Ag3Mo3O9(AsO4) (space group R-3m), (11-20) face
functional: r²SCAN
remark: perhaps lowered by a distortion
surface energy per unit area: 0.21 J/m²

lanthanum uranium oxide La6UO12 (space group R-3)
functional: AMSET without the carriers' screening of phonons (r²SCAN's bands fitted to HSE06's, with spin-orbit coupling)
AMSET-calculated electron mobility μe at 900 K: 0.0 cm²/(V s)
maximum n-type power factor at 900 K (AMSET): 0.0 μW/(cm K²)
AMSET-predicted Seebeck coefficient α at 900 K for 10¹⁹ cm⁻³ electron doping: -548 μV/K
maximum figure of merit zT under electron doping at 900 K using an assumed lattice thermal conductivity: 0.00
electron mobility μe at 900 K along the second-highest-mobility axis (AMSET): 0.0 cm²/(V s)
1/τ_POP (electrons, pure crystal, 900 K): 0.1 per ps

natroxalate (disodium oxalate)
functional: r²SCAN+rVV10
incompressibility: 47 GPa

Pd3Zn5 intermetallic (space group P4/mmm)
functional: r²SCAN
lowest optical phonon frequency at Γ: 70 cm-1
highest Γ-point phonon frequency without LO–TO splitting: 191 cm-1

trisodium antimonate (space group P2/c), (010) face
functional: r²SCAN+rVV10
surface energy per unit area: 0.84 J/m²

CaSmAl4 intermetallic (space group F-43m)
functional: isotropic Eliashberg theory in r²SCAN
isotropic Migdal–Eliashberg critical temperature: 0.4 K

SrGaGe (space group P63/mmc)
functional: r²SCAN
r.m.s. velocity on the Fermi surface: 4.76 10⁵ m/s
ħω_p,a: 2.44 eV
ħω_p,b: 2.44 eV
plasma frequency for light polarized along c: 3.47 eV

V2O3F (space group Cmcm)
functional: HSE06
remark: without scattering by spins
lattice thermal conductivity κa at 300 K (Boltzmann transport, HSE06 hybrid functional): 21.57 W m⁻¹ K⁻¹
BTE-calculated LTC along the b axis at 300 K using HSE06: 12.31 W m⁻¹ K⁻¹
lattice thermal cond. κ_latt ∥ c (T = 300 K, HSE06, Boltzmann eq.): 24.50 W m⁻¹ K⁻¹
mean phonon thermal conductivity κph at 300 K for isotopically pure material (Boltzmann transport, HSE06): 19.47 W m⁻¹ K⁻¹
largest eigenvalue of the κl tensor at 300 K (HSE06 + BTE): 24.50 W m⁻¹ K⁻¹